Simulation summary

| Formula | Method | Remark | Result |
|---|---|---|---|
| gas-phase reaction GeMe3(OH) → GeMe3 + OH | ωB97M-V//PBE0-D3(BJ) | not checked against measurements | ΔH_diss(298 K) of the bond 443.1 kJ/mol; Gibbs free energy of reaction at 298 K and 1 bar 399 kJ/mol; Gibbs free energy of reaction at 500 K and 1 bar 370 kJ/mol; Gibbs free energy of reaction at 700 K and 1 bar 340 kJ/mol |
| gas-phase reaction InH2F → InH2 + F | PBE0-D3(BJ) | not checked against measurements | ΔH_diss(298 K) of the bond 483.0 kJ/mol; molar reaction entropy Δ_rS_m at 298 K and 1 bar 128 J/(mol K) |
| gas-phase reaction Zr(NHtBu)(OMe)3 → Zr(OMe)3 + NHtBu | CCSD(T)//PBE0-D3(BJ) | not checked against measurements | ΔH_diss(298 K) of the bond 390.0 kJ/mol |
| the gas-phase reaction Ti(NMe2)4(SMe2) → Ti(NMe2)4 + Me2S | PBE0-D3(BJ) | not checked against measurements; a ligand is only loosely held | ΔH_diss(298 K) of the bond 18.6 kJ/mol; molar reaction entropy Δ_rS_m at 298 K and 1 bar 152 J/(mol K) |